Calculated properties

Within DFT (PBEsol), a Mn dopant on an In site in InGaZnO₄ (R3m, no. 160) (1 in 7) is found to have a net spin magnetisation per cell of 3.926 μ_B and a largest on-site spin moment of 3.368 μ_B.

Within PBEsol+SOC, a Si dopant on an In site in InNbO₄ (Pnc2, no. 30) (1 in 4) is found to have a net spin magnetisation per cell of 0.986 μ_B, a largest on-site spin moment of 0.437 μ_B and a highest atom-resolved orbital moment mL in absolute value of 0.019 μ_B.

Within DFT-LDA, a neutral vacant Rb site (13-fold site) in Rb₅CoTeO₂ (P4/mmm, no. 123) (36-atom cell) is found to have a net spin magnetisation per cell of 8.999 μ_B and a largest on-site spin moment of 1.876 μ_B.

A neutral vacant Cd site in K₄CdBi₂ (R-3m, no. 166) (28-atom cell) was studied in DFT-LDA, where its net spin magnetisation per cell equals 0.009 μ_B and its largest on-site spin moment equals 0.003 μ_B.